[r2SCAN] Be4In3Al5S16 (Pm): formation energy = -1.1 eV per atom